Calculated properties

Calculations on transition state 3 for aqueous-phase rupture of the Si–N bond by HF in a SiF₃-NHSiH₃ cluster representing silicon nitride (1 further explicit water, etchant at 1 mol/L, associative path; at this point: Si-O forms) with B3LYP-D4/C-PCM yield a length of the Si–N bond to the leaving group of 1.925 angstrom, an imaginary frequency (absolute value) of 78 cm-1, an incipient Si–O bond length of 3.009 angstrom and an angle between the forming bond and the leaving-group bond of 67 deg.
Calculations on an F atom (bonded to 3 Ru of the surface) of reacted SF4 (split into F3S (on Ru) and F (on Ru)) on Ru(0001) slab with an ordered (2×2) overlayer of O adatoms in threefold hcp positions (¼ monolayer) (at a coverage of 0.99/nm²) with r²SCAN ΔSCF on r²SCAN+rVV10 geometries (remark: not checked against measurements; other products may be lower) yield a ΔEB(F 1s) + Φ(adsorbate-free surface), relative to the average over 4 F bonded to S in gaseous SF₄ of -5.70 eV, an initial-state part of the F 1s shift (relative to F bonded to S in gaseous SF4, a mean over 4 such atoms, after adding the adsorbate-free surface's work function) of -1.52 eV and a final-state (screening) part of the F 1s shift (relative to F bonded to S in gaseous SF4, a mean over 4 such atoms, after adding the adsorbate-free surface's work function) of -4.18 eV.
With r²SCAN+rVV10//rev-vdW-DF2, we obtain for SiH₂I₂ adsorbed on the Si-terminated NiSi₂(111) surface pre-covered by 7.8 Cl nm⁻² (simulation cell of 1.15 nm² in the surface plane) (remark: the same calculation in rev-vdW-DF2 missed its lab check on clean surfaces) an E_ads (negative if bound) of -0.35 eV and a ΔΔE_ads vs. clean surface (positive = weaker binding) of 0.19 eV.
Calculations on the reaction Ni(acac)2* → Ni(acac)* + acac* on Ni/Si-terminated NiSi(111) precovered with 7.8 Ni per nm² (1.54 nm² cell, acac: acetylacetonate) with optB88-vdW//rev-vdW-DF2 (remark: the same calculation in rev-vdW-DF2 missed its lab check on clean surfaces' barriers; the surface itself rearranges; DFT didn't follow the whole path) yield an ETS − EIS, with the adsorbed reactant as initial state of 0.77 eV and a saddle-point energy with respect to the gaseous reactant of -2.21 eV.
With G0W0@ωB97X-D3(BJ)//ωB97X-D3(BJ), we obtain for gaseous MoMe3 (name: trimethylmolybdenum) (remark: not checked against measurements) an EB of occupied level 7 (numbered from the HOMO, degenerate levels grouped) of 13.5 eV, an EB of occupied level 8 (numbered from the HOMO, degenerate levels grouped) of 13.8 eV and an EB of occupied level 9 (numbered from the HOMO, degenerate levels grouped) of 21.4 eV.
With DFT (r2SCAN), we obtain for the point defect Ga_Nb in N₃Nb₄ (I4/mmm, #139) (most favorable crystallographically distinct site) a Ga Bader charge of 0.78 e, a Ga magnetic moment of 0 μ_B, a relaxation volume ΔV_rel of -0.7 Å³, a shortest gallium-nitrogen distance of 2.25 angstrom and a shortest gallium-niobium distance of 2.70 angstrom.
With r²SCAN+rVV10, we obtain for ZB AlN containing 4.17% indium and 4.17% lutetium (cation basis) (zero stress, one Al₄₄In₂Lu₂N₄₈ special quasirandom structure (SQS)) a Bader charge of Al (average) of 2.49 e, a Bader charge of Lu (average) of 1.91 e, a Bader charge of In (average) of 1.51 e and a Bader charge of N (average) of -2.42 e.
Calculations on a Ti atom (bonded to 2 O at 1.92 to 2.06 Å, 4 N at 2.01 to 2.64 Å and 1 C at 2.08 Å; bonded to the added C; 0.4 Å outside the electrode's outer plane) at C on N's site (in the electrode's outer plane) in a stack of TiN(001)/m-ZrO₂(010)/TiN(001) stack with 5.5 extra O atoms per nm² with r²SCAN ΔSCF (remark: atoms' shifts narrowly missed their lab check; one small model of the interface) yield a Ti 2p3/2 XPS peak position in binding energy (EF = 0, calibrated to one measured peak) of 456.26 eV and a Ti 2p core-level shift relative to the mean binding energy inside the defect-free electrode of 1.22 eV.
Calculations on an O atom (bonded to 2 In, 1 Ga and 1 Zn at 1.84 to 2.52 Å) in a-In–Ga–Zn–O with cation ratio In:Ga:Zn = 4:1:1 (defect-free, melt-quenched sample 5) with LAK on r²SCAN geometries (remark: such values missed their lab check; a learned potential made the glass) yield an oxygen-17 quadrupolar coupling C_Q of -3.04 MHz.
With LAK on r²SCAN geometries, we obtain for an O atom (bonded to 3 Ga; 3.46 Å from the defect) at interstitial H (charge +1; as a hydroxyl; nearest metals Ga at 2.3 Å, Ga at 2.4 Å, Ga at 2.4 Å, Ga at 2.5 Å and Ga at 2.9 Å) in amorphous Ga2O3 (remark: such values missed their lab check; a learned potential made the glass) an oxygen-17 quadrupolar coupling C_Q of 6.57 MHz.
With CCSD(T)//ωB97X-D3(BJ), we obtain for the gas-phase protolysis BCl2F + HF → BClF2 + HCl (remark: the same calculation in ωB97M-V missed its lab check on activation energies) an activation enthalpy at 298 K relative to the separated reactants on the singlet surface of 60.9 kJ mol⁻¹.
Calculations on the reaction PtCl2(CO)2* → PtCl2(CO)* + CO* on Si-terminated PtSi(011) (axes b < a < c) precovered with 2.5 H per nm² (simulation cell of 1.58 nm² in the surface plane) with RPBE//rev-vdW-DF2 (remark: a lower path, on which other bonds change too, may exist; the clean surface's value is doubtful) yield a TS energy shift, covered minus clean surface, gas-referenced of 0.30 eV.
Calculations on the formation of [Ru(C₂H₈N₂)₃]³⁺ from [Ru(C₂H₈N₂)₂(H₂O)₂]³⁺ and C₂H₈N₂ in aqueous solution with release of 2 H₂O (ligand, in any protonation state: ethylenediamine) with r²SCAN-D4/SMD//B3LYP-D4 with no outer waters (remark: the same calculation in ωB97M-V/SMD missed its lab check; the method's mean absolute error on like measurements is 10.1 log units) yield a lg K for complex formation at 25 °C of 20.0.
Calculations on the band of the antisymmetric Ru-C stretch of CH2 bonded to C and Ru (mixed with the skeletal bend at C bonded to three C and Ru; torsion of CH3 bonded to C; 2 modes per cell) at the reacting site after the step Ru(dmbd)(CO)3 → Ru(dmbd)(CO)2* + CO* (dmbd = 2,3-dimethylbutadiene) on bare W(110) (1.1 nm² cell) with r²SCAN+rVV10 (remark: the product may have lower forms) yield a mean length of the bonds involved in the stretch of 2.219 angstrom, a Cartesian IFC between the bonded atoms in the bond direction of 3.6 eV/Å² and a contribution of the assigned motion to the band of 24 %.
Calculations on the band of the torsion of OH bonded to Si (mixed with the Si-O stretch of OH bonded to Hf and Si; bend of OH bonded to Hf; one mode per cell) at the reacting site before the step O-HfCl2(OH)* + H2O → O-HfCl(OH)2* + HCl (earlier: HfCl4 binds at O-H and loses Cl as HCl, then H2O replaces the grafted group's Cl with OH, releasing HCl) on hydroxylated (101) face of α-cristobalite SiO₂ with 4.9 OH nm⁻² present as single silanols (lateral cell size 1.6 nm²) with rev-vdW-DF2 (remark: such values missed their lab check in r2SCAN+rVV10) yield a harmonic frequency of 791 cm-1.
Calculations on Cl transfer from adsorbed Al(N(CH₃)₂)2Cl to the Al-terminated NiAl(100) surface to leave adsorbed Al(N(CH₃)₂)2 with rev-vdW-DF2 yield a stretched Al-Cl bond length in the TS geometry (bond breaking) of 3.32 angstrom, a magnitude of the TS imaginary frequency with the slab atoms held fixed of 45 cm-1, a q_Bader(ads) at the TS of -1.49 e and an E_ZPE(TS) − E_ZPE(IS) of -0.05 eV.